Computed values

crystal  system  method  remark  result
P substituting Si at the Σ3 (111)[1-10] symmetric tilt GB in Fm3̄m fluorite NiSi2  one solute per 0.88 nm² of boundary area  r²SCAN  not checked against measurements  minimum segregation energy over all sites, relative to a substitutional site in bulk NiSi2 (negative if bound) -0.95 eV
As substituting for Si at the coincidence interface of Si-terminated NiSi2(111) with Ta-terminated WC-type TaN(0001)  one solute atom per 0.88 nm², matched at 7:12 surface cells, rotated by 10.9°, TaN strained by -1% and -1%  RPBE  not checked against measurements; an idealized interface, with no sites tried inside the TaN  minimum segregation energy over all sites, relative to a substitutional site in bulk NiSi2 (negative if bound) -0.29 eV
P on the Ni sublattice at the coincidence-matched interface of Si-terminated NiSi2(111) and Ti-terminated TiN(111)  0.88 nm² of interface per solute atom, surface cell ratio 7:12, relative rotation 10.9°, residual TiN strain -2.8% / -2.8%  RPBE  not checked against measurements; an idealized interface, with no sites tried inside the TiN  minimum segregation energy over all sites, relative to a substitutional site in bulk NiSi2 (negative if bound) -1.50 eV
Cl on a Si site at the Si-terminated NiSi2(111)/O-terminated α-quartz SiO2(0001) coincidence interface  substituting for Si 1.1 Å from the interface plane, one solute atom per 0.88 nm², matched at 7:4 surface cells, rotated by 19.1°, SiO2 strained by 2.4% and 2.4%  r²SCAN  not checked against measurements; an idealized interface, with no sites tried inside the SiO2; the partner has distorted; the solute relaxes over 1 Å off that site  energy change on moving the solute from a substitutional site in bulk NiSi2 to the segregation site -2.33 eV
As on the Si site at the Si-terminated NiSi2(111)/Si-terminated 3C-SiC(111) coincidence interface  substitutional at the most loosely packed Si site, 1.13 nm² per solute, 9:13 supercell matching, rotation 13.9°, in-plane strain in SiC of 2.9% and 2.9%  r²SCAN  not checked against measurements; an idealized interface, with no sites tried inside the SiC  energy change on moving the solute from a substitutional site in bulk NiSi2 to the segregation site -0.67 eV